Calculated properties

Si-doped orthorhombic Pbcn Hf0.5Zr0.5O2 with 18.8% of cation sites doped, fully relaxed Hf13Zr13Si6O64 supercell, one special quasi-random structure | r2SCAN+rVV10 (remark: not checked against measurements) | shortest axis of the pseudocubic unit cell 4.869 angstrom | median of the three pseudocubic lattice parameters 5.055 angstrom | longest pseudocubic axis 5.374 angstrom
monoclinic (P21/c) ZrO2 where Sc occupies 12.5% of the cation sites and F occupies 6.25% of the anion sites, fully relaxed Zr28Sc4O60F4 supercell, one special quasi-random structure | DFT (LDA) (remark: not checked against measurements) | shortest axis of the pseudocubic unit cell 5.094 angstrom | median of the three pseudocubic lattice parameters 5.156 angstrom | longest pseudocubic axis 5.253 angstrom
barium-doped ZrO2, monoclinic P21/c polymorph, 6.25% cation-site substitution, 3.12% of O sites vacant as compensation, polar-phase (111) in-plane lattice, ε_∥ = 0%, this phase in its lowest-energy epitaxial orientation, single quasirandom Zr30Ba2O62 supercell | r2SCAN+rVV10 (remark: not checked against measurements; the monoclinic phase is strongly distorted) | shortest axis of the pseudocubic unit cell 4.956 angstrom | median of the three pseudocubic lattice parameters 5.133 angstrom | longest pseudocubic axis 5.318 angstrom
P42/nmc tetragonal Hf0.5Zr0.5O2, Ba on 3.12% of cation sites, compensating O vacancies on 1.56% of O sites, polar-phase (001) in-plane lattice, ε_∥ = -1%, this phase in its lowest-energy epitaxial orientation, single quasirandom Zr16Hf15BaO63 supercell | DFT-r2SCAN (remark: not checked against measurements; the tetragonal cell is distorted, and is tetragonal only on average) | shortest axis of the pseudocubic unit cell 5.004 angstrom | median of the three pseudocubic lattice parameters 5.170 angstrom | longest pseudocubic axis 5.235 angstrom
silicon-doped HfO2, monoclinic P21/c polymorph, 6.25% cation-site doping, fully relaxed Hf30Si2O64 supercell, one special quasi-random structure | r2SCAN+rVV10 (remark: not checked against measurements) | shortest axis of the pseudocubic unit cell 5.094 angstrom | median of the three pseudocubic lattice parameters 5.104 angstrom | longest pseudocubic axis 5.326 angstrom
antipolar Pbca-ZrO2 with 6.25% of the host cations replaced by cerium, polar-phase (001) in-plane lattice, ε_∥ = +1%, this phase in its lowest-energy epitaxial orientation, single quasirandom Zr30Ce2O64 supercell | r2SCAN+rVV10 (remark: not checked against measurements) | shortest axis of the pseudocubic unit cell 5.021 angstrom | median of the three pseudocubic lattice parameters 5.139 angstrom | longest pseudocubic axis 5.341 angstrom
orthorhombic Pbca (antipolar) ZrO2 doped with Y at a 6.25% cation-site fraction and O-deficient through 1.56% compensating and 1.56% uncompensated O-site vacancies, fully relaxed Zr30Y2O62 supercell, one special quasi-random structure | DFT-r2SCAN (remark: not checked against measurements) | shortest axis of the pseudocubic unit cell 5.061 angstrom | median of the three pseudocubic lattice parameters 5.118 angstrom | longest pseudocubic axis 5.276 angstrom
monoclinic (P21/c) HfO2 with Gd on 3.12% of the cation sites and F on 1.56% of the anion sites, stress-free, one quasi-random Hf31GdO63F cell | DFT-HSE06 (remark: not checked against measurements) | shortest axis of the pseudocubic unit cell 5.143 angstrom | median of the three pseudocubic lattice parameters 5.184 angstrom | longest pseudocubic axis 5.315 angstrom
monoclinic (P21/c) ZrO2 with Ge on 12.5% of the cation sites, with the dopants clustered on neighbouring sites, stress-free, Zr28Ge4O64 cell | r2SCAN+rVV10 (remark: not checked against measurements; the monoclinic phase is strongly distorted) | shortest axis of the pseudocubic unit cell 5.072 angstrom | median of the three pseudocubic lattice parameters 5.108 angstrom | longest pseudocubic axis 5.367 angstrom
magnesium-doped HfO2, monoclinic P21/c polymorph, 6.25% cation-site substitution, 3.12% of O sites vacant as compensation, polar-phase (001) in-plane lattice, ε_∥ = 0%, this phase in its lowest-energy epitaxial orientation, single quasirandom Hf30Mg2O62 supercell | DFT-PBEsol (remark: not checked against measurements) | shortest axis of the pseudocubic unit cell 5.023 angstrom | median of the three pseudocubic lattice parameters 5.203 angstrom | longest pseudocubic axis 5.266 angstrom
P42/nmc tetragonal HfO2, Al on 6.25% of cation sites, compensating O vacancies on 1.56% of O sites, polar-phase (001) in-plane lattice, ε_∥ = +2%, this phase in its lowest-energy epitaxial orientation, single quasirandom Hf30Al2O63 supercell | DFT-PBEsol (remark: not checked against measurements; the tetragonal cell is distorted, and is tetragonal only on average) | shortest axis of the pseudocubic unit cell 4.997 angstrom | median of the three pseudocubic lattice parameters 5.098 angstrom | longest pseudocubic axis 5.323 angstrom
vacancy-compensated Sc-doped Pca2₁ Hf0.5Zr0.5O2, Sc on 6.25% of cation sites and vacancies on 1.56% of O sites, polar-phase (001) in-plane lattice, ε_∥ = +1%, this phase in its lowest-energy epitaxial orientation, single quasirandom Hf15Zr15Sc2O63 supercell | DFT-r2SCAN (remark: not checked against measurements) | shortest axis of the pseudocubic unit cell 5.029 angstrom | median of the three pseudocubic lattice parameters 5.101 angstrom | longest pseudocubic axis 5.309 angstrom
orthorhombic Pbca (antipolar) ZrO2 doped with Al at a 6.25% cation-site fraction and O-deficient through 1.56% compensating and 3.12% uncompensated O-site vacancies, fully relaxed Zr30Al2O61 supercell, one special quasi-random structure | r2SCAN+rVV10 (remark: not checked against measurements) | shortest axis of the pseudocubic unit cell 5.021 angstrom | median of the three pseudocubic lattice parameters 5.057 angstrom | longest pseudocubic axis 5.215 angstrom
lanthanum-doped ZrO2, monoclinic P21/c polymorph, 6.25% cation-site substitution, 1.56% of O sites vacant as compensation, polar-phase (001) in-plane lattice, ε_∥ = -2%, this phase in its lowest-energy epitaxial orientation, single quasirandom Zr30La2O63 supercell | r2SCAN+rVV10 (remark: not checked against measurements) | shortest axis of the pseudocubic unit cell 4.985 angstrom | median of the three pseudocubic lattice parameters 5.194 angstrom | longest pseudocubic axis 5.368 angstrom
Ti-substituted Pca2₁ HfO2, 6.25% of cation sites, polar-phase (111) in-plane lattice, ε_∥ = +2%, this phase in its lowest-energy epitaxial orientation, single quasirandom Hf30Ti2O64 supercell | DFT-PBEsol (remark: not checked against measurements) | shortest axis of the pseudocubic unit cell 5.036 angstrom | median of the three pseudocubic lattice parameters 5.055 angstrom | longest pseudocubic axis 5.280 angstrom
P21/c-phase ZrO2 with 6.25% of cation sites Y, 3.12% of cation sites Ge and 1.56% of O sites vacant to compensate charge, fully relaxed Zr29Y2GeO63 supercell, one special quasi-random structure | DFT-r2SCAN (remark: not checked against measurements) | shortest axis of the pseudocubic unit cell 5.183 angstrom | median of the three pseudocubic lattice parameters 5.226 angstrom | longest pseudocubic axis 5.350 angstrom
tetragonal (P42/nmc) Hf0.5Zr0.5O2:La,F with La at a cation-site fraction of 6.25% and F at an anion-site fraction of 3.12%, fully relaxed Hf15Zr15La2O62F2 supercell, one special quasi-random structure | DFT (LDA) (remark: not checked against measurements) | shortest axis of the pseudocubic unit cell 5.054 angstrom | median of the three pseudocubic lattice parameters 5.077 angstrom | longest pseudocubic axis 5.133 angstrom
monoclinic (P21/c) ZrO2 with Al on 12.5% of the cation sites, Ti on 6.25% of the cation sites and compensating vacancies on 3.12% of the O sites, stress-free, one quasi-random Zr26Al4Ti2O62 cell | DFT (LDA) (remark: not checked against measurements) | shortest axis of the pseudocubic unit cell 5.048 angstrom | median of the three pseudocubic lattice parameters 5.104 angstrom | longest pseudocubic axis 5.229 angstrom
HfO2 in the centrosymmetric orthorhombic Pbcn structure with lanthanum substituting for 6.25% of the cations and fluorine for 3.12% of the anions, fully relaxed Hf30La2O62F2 supercell, one special quasi-random structure | DFT-PBEsol (remark: not checked against measurements) | shortest axis of the pseudocubic unit cell 4.966 angstrom | median of the three pseudocubic lattice parameters 5.222 angstrom | longest pseudocubic axis 5.727 angstrom
P42/nmc tetragonal Hf0.5Zr0.5O2, Lu on 6.25% of cation sites, compensating O vacancies on 1.56% of O sites, fully relaxed Hf15Zr15Lu2O63 supercell, one special quasi-random structure | DFT-HSE06 (remark: not checked against measurements) | shortest axis of the pseudocubic unit cell 5.079 angstrom | median of the three pseudocubic lattice parameters 5.084 angstrom | longest pseudocubic axis 5.170 angstrom
P42/nmc tetragonal ZrO2, Gd on 6.25% of cation sites, compensating O vacancies on 1.56% of O sites, polar-phase (001) in-plane lattice, ε_∥ = -1%, this phase in its lowest-energy epitaxial orientation, single quasirandom Zr30Gd2O63 supercell | DFT (LDA) (remark: not checked against measurements) | shortest axis of the pseudocubic unit cell 4.992 angstrom | median of the three pseudocubic lattice parameters 5.064 angstrom | longest pseudocubic axis 5.164 angstrom
tin-doped HfO2, monoclinic P21/c polymorph, 18.8% cation-site doping, fully relaxed Hf26Sn6O64 supercell, one special quasi-random structure | DFT-PBEsol (remark: not checked against measurements) | shortest axis of the pseudocubic unit cell 5.107 angstrom | median of the three pseudocubic lattice parameters 5.152 angstrom | longest pseudocubic axis 5.307 angstrom
t-phase HfO2 (space group P42/nmc) with 6.25 cation% Si, polar-phase (001) in-plane lattice, ε_∥ = +3%, this phase in its lowest-energy epitaxial orientation, single quasirandom Hf30Si2O64 supercell | DFT-r2SCAN (remark: not checked against measurements; the tetragonal cell is distorted, and is tetragonal only on average) | shortest axis of the pseudocubic unit cell 5.030 angstrom | median of the three pseudocubic lattice parameters 5.147 angstrom | longest pseudocubic axis 5.457 angstrom
boron-doped Hf0.5Zr0.5O2, monoclinic P21/c polymorph, 12.5% cation-site substitution, 3.12% of O sites vacant as compensation, fully relaxed Hf14Zr14B4O62 supercell, one special quasi-random structure | DFT-HSE06 (remark: not checked against measurements) | shortest axis of the pseudocubic unit cell 5.147 angstrom | median of the three pseudocubic lattice parameters 5.150 angstrom | longest pseudocubic axis 5.293 angstrom
tetragonal (P42/nmc) HfO2 with Y on 12.5% of the cation sites, Ti on 6.25% of the cation sites and compensating vacancies on 3.12% of the O sites, stress-free, one quasi-random Hf26Y4Ti2O62 cell | r2SCAN+rVV10 (remark: not checked against measurements; the tetragonal cell is distorted, and is tetragonal only on average) | shortest axis of the pseudocubic unit cell 5.073 angstrom | median of the three pseudocubic lattice parameters 5.111 angstrom | longest pseudocubic axis 5.117 angstrom
monoclinic (P21/c) HfO2 where V occupies 3.12% of the cation sites and N occupies 1.56% of the anion sites, fully relaxed Hf31VO63N supercell, one special quasi-random structure | DFT-PBEsol (remark: not checked against measurements) | shortest axis of the pseudocubic unit cell 5.093 angstrom | median of the three pseudocubic lattice parameters 5.166 angstrom | longest pseudocubic axis 5.267 angstrom
barium-doped ZrO2, antipolar orthorhombic phase (Pbca), 3.12% of cation sites doped, 1.56% of oxygen sites vacant as compensation, polar-phase (111) in-plane lattice, ε_∥ = +3%, this phase in its lowest-energy epitaxial orientation, single quasirandom Zr31BaO63 supercell | DFT (LDA) (remark: not checked against measurements) | shortest axis of the pseudocubic unit cell 5.077 angstrom | median of the three pseudocubic lattice parameters 5.118 angstrom | longest pseudocubic axis 5.292 angstrom
HfO2 (monoclinic, P21/c), epitaxially strained to the (011) plane of the polar phase at -2% biaxial strain, in its own lowest-energy orientation | DFT (LDA) (remark: not checked against measurements) | shortest axis of the pseudocubic unit cell 5.076 angstrom | median of the three pseudocubic lattice parameters 5.079 angstrom | longest pseudocubic axis 5.320 angstrom
ZrO2:N in the monoclinic P21/c phase, N on 3.12% of the anion sublattice, compensating V_O on 1.56% of sites, epitaxially matched to polar-phase (001) at 0% in-plane biaxial strain, oriented to minimize its own energy, Zr32O61N2 cell | r2SCAN+rVV10 (remark: not checked against measurements) | shortest axis of the pseudocubic unit cell 5.064 angstrom | median of the three pseudocubic lattice parameters 5.266 angstrom | longest pseudocubic axis 5.298 angstrom
12.5 cat.% Ce-doped tetragonal HfO2 (P42/nmc), dopants filling adjacent cation planes in turn normal to the polar-phase b axis, fully relaxed Hf28Ce4O64 supercell | DFT-PBEsol | shortest axis of the pseudocubic unit cell 5.092 angstrom | median of the three pseudocubic lattice parameters 5.099 angstrom | longest pseudocubic axis 5.195 angstrom
tetragonal (P42/nmc) Hf0.5Zr0.5O2 with Ce on 37.5% of the cation sites, stress-free, one quasi-random Ce12Hf10Zr10O64 cell | DFT-HSE06 (remark: not checked against measurements; the tetragonal cell is distorted, and is tetragonal only on average) | shortest axis of the pseudocubic unit cell 5.201 angstrom | median of the three pseudocubic lattice parameters 5.216 angstrom | longest pseudocubic axis 5.309 angstrom
P42/nmc tetragonal HfO2, Sc on 6.25% of cation sites, compensating O vacancies on 1.56% of O sites, polar-phase (111) in-plane lattice, ε_∥ = -3%, this phase in its lowest-energy epitaxial orientation, single quasirandom Hf30Sc2O63 supercell | DFT-r2SCAN (remark: not checked against measurements; the tetragonal cell is distorted, and is tetragonal only on average) | shortest axis of the pseudocubic unit cell 5.114 angstrom | median of the three pseudocubic lattice parameters 5.117 angstrom | longest pseudocubic axis 5.261 angstrom